{"compound": "Pb3ZrTi2O9", "space_group": "Pmm2", "system": "Tl on Pb's site", "method": "the study of a defect (r2SCAN, against HSE06's band edges, with one trapped carrier's self-interaction removed)", "defect's formation energy in mid-gap, under the growth that favours it [eV]": -0.07}
{"compound": "Cu2ZnSnS4", "space_group": "I-42m", "system": "C interstitial", "method": "the study of a defect (r2SCAN, against HSE06's band edges)", "defect's formation energy in mid-gap, under the growth that favours it [eV]": 3.93, "interstitial's formation energy in mid-gap, from its element [eV]": 3.93}
{"compound": "AgGeSiP3", "space_group": "Cm", "system": "O interstitial", "method": "the study of a defect (r2SCAN, against HSE06's band edges)", "defect's formation energy in mid-gap, under the growth that favours it [eV]": 1.90, "interstitial's formation energy in mid-gap, from its element [eV]": -2.46}
{"compound": "MgZnSn2As4", "space_group": "I-4", "system": "Ge substituting for As", "method": "the study of a defect (r2SCAN+rVV10, against HSE06's band edges)", "defect's formation energy in mid-gap, under the growth that favours it [eV]": 1.17}